First-principles data

substitutional Mg on the Ru site in amorphous Ru80P20, site-averaged | r2SCAN meta-GGA (remark: not checked against measurements; a learned potential made the glass; sites were chosen for an easy hop of the host's atom) | binding energy of the solute–V_Ru pair at neighbouring sites (positive = bound): 0.38 eV
substitutional V on the Ru site in amorphous Ru50Ti50, site-averaged | PBEsol on r²SCAN geometries (remark: not checked against measurements; a learned potential made the glass; sites were chosen for an easy hop of the host's atom) | binding energy of the solute–V_Ru pair at neighbouring sites (positive = bound): -0.34 eV | E_m into a neighbouring V_Ru: 0.43 eV
substitutional Ga on the Ru site in amorphous Ru72B28, site-averaged | RPBE on r²SCAN geometries (remark: not checked against measurements; a learned potential made the glass; some hops differ from the host atom's; sites were chosen for an easy hop of the host's atom) | binding energy of the solute–V_Ru pair at neighbouring sites (positive = bound): 0.24 eV
substitutional Hf on the Ru site in amorphous Ru50Ta50, site-averaged | PBEsol on r²SCAN geometries (remark: not checked against measurements; a learned potential made the glass; only 1 site gave a value; sites were chosen for an easy hop of the host's atom) | binding energy of the solute–V_Ru pair at neighbouring sites (positive = bound): 0.19 eV
substitutional Zn on the Ru site in amorphous Ru46W28N26, site-averaged | RPBE on r²SCAN geometries (remark: not checked against measurements; a learned potential made the glass; only 2 sites gave a value; sites were chosen for an easy hop of the host's atom) | binding energy of the solute–V_Ru pair at neighbouring sites (positive = bound): 0.32 eV